Simulation summary

[r2SCAN] La4Ni3Ag (Pmm2): absorptive part of the interband relative permittivity at 0.5 eV = 64, absorptive part of the interband relative permittivity at 0.75 eV = 33, absorptive part of the interband relative permittivity at 1 eV = 28, absorptive part of the interband relative permittivity at 1.25 eV = 23, absorptive part of the interband relative permittivity at 1.5 eV = 22, absorptive part of the interband relative permittivity at 2 eV = 20
[r2SCAN] cubic MgTiRhPt (F-43m): absorptive part of the interband relative permittivity at 0.5 eV = 47, absorptive part of the interband relative permittivity at 0.75 eV = 49, absorptive part of the interband relative permittivity at 1 eV = 24, absorptive part of the interband relative permittivity at 1.25 eV = 16, absorptive part of the interband relative permittivity at 1.5 eV = 17, absorptive part of the interband relative permittivity at 2 eV = 15
[r2SCAN+rVV10] rhombohedral NiGaTe (R-3m): absorptive part of the interband relative permittivity at 0.5 eV = 25, absorptive part of the interband relative permittivity at 0.75 eV = 24, absorptive part of the interband relative permittivity at 1 eV = 18, absorptive part of the interband relative permittivity at 1.25 eV = 15, absorptive part of the interband relative permittivity at 1.5 eV = 14, absorptive part of the interband relative permittivity at 2 eV = 13
[r2SCAN] orthorhombic Ti2BC (Cmcm): absorptive part of the interband relative permittivity at 0.5 eV = 25, absorptive part of the interband relative permittivity at 0.75 eV = 17, absorptive part of the interband relative permittivity at 1 eV = 16, absorptive part of the interband relative permittivity at 1.25 eV = 17, absorptive part of the interband relative permittivity at 1.5 eV = 18, absorptive part of the interband relative permittivity at 2 eV = 20
[r2SCAN] ZrNi (Pnma): absorptive part of the interband relative permittivity at 0.5 eV = 78, absorptive part of the interband relative permittivity at 0.75 eV = 49, absorptive part of the interband relative permittivity at 1 eV = 45, absorptive part of the interband relative permittivity at 1.25 eV = 31, absorptive part of the interband relative permittivity at 1.5 eV = 24, absorptive part of the interband relative permittivity at 2 eV = 25
[r2SCAN] tetragonal NiPtZnAl (P4mm): absorptive part of the interband relative permittivity at 3 eV = 11, absorptive part of the interband relative permittivity at 5 eV = 7.6
[r2SCAN] ScRhInAl4 (P4/mmm): absorptive part of the interband relative permittivity at 3 eV = 15, absorptive part of the interband relative permittivity at 5 eV = 9.9
[r2SCAN] orthorhombic TiAuB (Cmcm): absorptive part of the interband relative permittivity at 3 eV = 15, absorptive part of the interband relative permittivity at 5 eV = 12